Computed values

Calculations on the (100) surface of CaBe2Ge2 in P4/nmm (8.1 Å film) with DFT (PBE) yield a surface energy of 0.9 J m⁻².
Calculations on a neutral vacant Te site (site 1 of 3) in VMoSTe3 in #156 (supercell of 24 atoms) with HSE06 hybrid DFT yield a cell spin magnetic moment of 1.778 Bohr magnetons and a highest spin magnetic moment among all atomic sites of 1.974 Bohr magnetons.
Calculations on a neutral vacant Sn site (6-fold site) in spinel Sn3N4 in #227 (supercell of 28 atoms) with DFT (PBE) yield an average outward movement of the atoms coordinating the defect site of 0.159 Å and a largest atomic shift in the host crystal of 0.169 Å.
Calculations on Co2Si in Pnma with DFT (PBE) yield a computed band gap of 0.0 eV. Experiment gives it a band gap of 0 eV (metallic, no gap).
Calculations on a Cd-on-Tl substitution in Tl2PdCl4 in #123 (1 of 8 replaced) with PET-OMAD-S (machine-learned potential) yield a ΔE_sub of 0.6 eV.
With HSE06@PBE, we obtain for the (11-20) facet of InGaZnO4 in #160 (6.7 Å thin film) an E_vac − E_VBM of 7.7 eV.
With r2SCAN+rVV10, we obtain for the (001) facet of Sr in #229 (7.0 Å thin film) a vacuum work function of 2.7 eV. As measured, Sr (phase not stated) has a work function of 2.59 eV (polycrystal, not well substantiated, thermionic).
With DFT (PBE), we obtain for a (111) film of Be2B (about 11 Å thick) an electronic DOS in a window of about ±0.2 eV centered on the Fermi energy of 0.317 states/eV per atom.
Calculations on Ga13C2 in #166 with DFT (PBEsol) yield an average volume per atom of 20 Å3/atom.
With WC, we obtain for a 2D sheet of ordered GeSe0.75S0.25 an EA of 3.5 eV.
Calculations on a neutral vacant Na site in NaPF6 in #148 (supercell of 32 atoms) with r2SCAN meta-GGA yield a cell spin magnetic moment of 1 Bohr magnetons and a highest spin magnetic moment among all atomic sites of 0.082 Bohr magnetons.
Calculations on Bi4Sb4S6Te3Se3 in #6 with SevenNet-0+D3(BJ) (machine-learned potential) yield a frequency of the highest optical mode at Γ in the computed cell of 255.6 cm^-1 and a mixing energy relative to Bi2Sb2S3Se3 and Bi2Sb2S3Te3 in the Cm structure of 13.13 meV per atom.
With DFT (PBE), we obtain for the (11-20) facet of BiSb in #160 (11.1 Å thin film) an EA of 4.1 eV.
With r2SCAN meta-GGA, we obtain for MgCdB4H16 in #35 a hole effective mass (harmonic mean over directions) of 1.864 m₀.
Calculations on a neutral Mo-on-Al antisite (site 2 of 5) in WMoAl10 in P312 (36-atom cell) with DFT (PBE) yield an average outward movement of the atoms coordinating the defect site of 0.003 Å and a largest atomic shift in the host crystal of 0.066 Å.
Calculations on a 2D sheet of ZrGeTe4 in #36 (layer number N = 1) with PBE+D3(BJ) yield an E_vac − E_VBM of 4.6 eV.
With r2SCAN meta-GGA, we obtain for FeSbO4 in #65 a lattice parameter along the a axis of 6.453 Å, a unit-cell edge length b of 6.695 Å and a cell parameter along the c axis of 3.083 Å.
Calculations on TiNiGe2 in #31 with DFT (PBEsol) yield an electronic DOS in a window of about ±0.2 eV centered on the Fermi energy of 0.421 states/eV per atom, a G_Hill of 42.08 GPa and a VRH-averaged elastic modulus E of 112.6 GPa.
With r2SCAN+SOC, we obtain for HfMoZrTi2N5 in #8 (remark: doubtful: it includes the strain energy of another functional's geometry) an E_form of -1.6 eV atom⁻¹.
Calculations on TiGeSi2N4O2 in #1 with DFT-LDA yield a m_e* of 1.92 m₀.
With DFT-LDA, we obtain for Hf9Si9C16P2 in #8 (near configuration) a computed largest energy gap near the Fermi level of 0.612 eV and a computed ε(lowest unoccupied) − ε(highest occupied) of 0.000 eV.
With DFT (PBE), we obtain for the (0001) facet of beta-Si3N4 in #176 (7.3 Å thin film) (remark: doubtful: it includes the strain energy of another functional's geometry) a surface energy of 2.7 J m⁻². In the lab, Si3N4 (phase not stated) shows a mean surface energy of 1.8 J/m² (powder, clean, not oxidised).
Calculations on the (100) facet of CoNi2Si6 in #71 (7.6 Å thin film) with r2SCAN+rVV10 yield a vacuum work function of 5.0 eV.
Calculations on BaSeS in #9 with DFT (PBE) yield a lattice parameter along the a axis of 9.523 Å, a unit-cell edge length b of 4.928 Å, a cell parameter along the c axis of 9.291 Å, a calculated density of 4.270 g cm⁻³, a mean NN distance of 2.606 Å and a lattice angle β of the conventional cell of 117.6 °.